DFT results

| Compound | Space group | System | Theory | Remark | Result |
|---|---|---|---|---|---|
| Ti2WMoTe8 | P-6m2 | - | HSEsol | - | DOS within ~0.4 eV of E_F 0.156 states/eV per atom |
| Ge5S2Se2Te | R3m | (11-20) facet, 5.9 Å thin film | DFT-LDA | - | electron affinity (EA) 4.32 eV |
| ZrSe2Br2 | C2/m | neutral Se interstitial (Se_i), 30-atom supercell, referenced to the pure elements | HSE06+D3(BJ) | doubtful: it includes the strain energy of another functional's geometry | defect formation energy 0.78 eV |
| Sr2CdSb2 | Cmc21 | (100) facet, 7.1 Å thin film | r2SCAN meta-GGA | - | electron affinity (EA) 3.33 eV |
| SrNi2Si2 | I4/mmm | (101) facet, 11.2 Å thin film | HSE06 hybrid DFT | - | DOS within ~0.2 eV of E_F 0.428 states/eV per atom |
| La2AgF8 | C2/m | (010) surface, 11.3 Å film | r²SCAN+SOC | - | DOS within ~0.2 eV of E_F 0.437 states/eV per atom |
| BaAg3Sb2 | C2/m | (110) facet, 13.2 Å thin film | DFT (PBEsol) | - | DOS within ~0.2 eV of E_F 0.225 states/eV per atom |
| K2SnBr4 | C2/m | (110) facet, 8.1 Å thin film | r2SCAN meta-GGA | - | IP 6.12 eV |
| Mg2HgZnS4 | I-42m | - | MACE-MPA-0 (machine-learned potential) | - | B_0 58 GPa |
| Hf2AsP | R3m | (11-20) surface, 9.1 Å film | r²SCAN+SOC | doubtful: it includes the strain energy of another functional's geometry | E_surf 1.84 J m⁻² |
| Sc6InGaN8 | C2 | - | PET-MAD-S 1.6 (machine-learned potential) | - | B_0 198 GPa |
| AgBi2S3Cl | P21/m | (010) facet, 6.0 Å thin film | DFT-LDA | - | IP 5.44 eV |
| Zr3GeO8 | I-42m | P substituting for Ge, 1 in 4 | PET-OMat-S (machine-learned potential) | - | substitution energy E_sub -1.44 eV |
| Sc3Ru2Ir | P4/mmm | - | PET-OMAD-S (machine-learned potential) | - | frequency of the lowest Γ-point optical mode (negative values denote imaginary frequencies) 82.32 cm-1 |
| TiNbVSn | F-43m | - | PBEsol+DMFT | - | maximum PM-phase persistent d-shell moment 0.382 μ_B; largest instantaneous d-shell magnetic moment 2.025 μ_B |
| ScZr5N6 | C2/m | (010) facet, 4.8 Å thin film | HISS | doubtful: it includes the strain energy of another functional's geometry | E_surf 3.35 J m⁻² |
| CaLaPd2As2 | P-3m1 | (11-20) facet, 4.3 Å thin film | r2SCAN meta-GGA | - | DOS within ~0.2 eV of E_F 1.088 states/eV per atom |
| SrScSn | P4/nmm | (100) facet, 9.5 Å thin film | r²SCAN+SOC | doubtful: the gap is so narrow that the bands may be crossed or inverted | theoretical lowest direct bandgap 0.085 eV |
| Ti8Nb2C7N | P1 | pair in the close arrangement | DFT (PBEsol) | - | DOS within ~0.4 eV of E_F 0.378 states/eV per atom; pair interaction energy (negative = attractive) 0.032 eV |
| Nb4N5 | I4/m | Na substituting for Nb, 1 in 16 | PET-OMAD-S (machine-learned potential) | - | substitution energy E_sub 3.18 eV |
| W3MoS4Se2Te2 | P3m1 | neutral Se on the S site (Se_S) (site 3 of 4), supercell of 48 atoms | r²SCAN+D3(BJ) | - | mean radial displacement of the defect's first coordination shell (positive outward) 0.034 Å; maximum host-atom displacement Δr_max 0.036 Å |
| Cs2AgCl7 | I4/mmm | - | r²SCAN+D4 | - | electron effective mass 0.51 m0 |
| TaNb2Mo3 | Pmma | (100) facet, 9.1 Å thin film | HSE06 hybrid DFT | - | theoretical band gap 0.00 eV |
| Hf2Mn3Fe | R-3m | neutral Mn on the Fe site (Mn_Fe), 24-atom supercell, referenced to the pure elements | DFT (PBEsol) | - | defect formation energy 0.13 eV |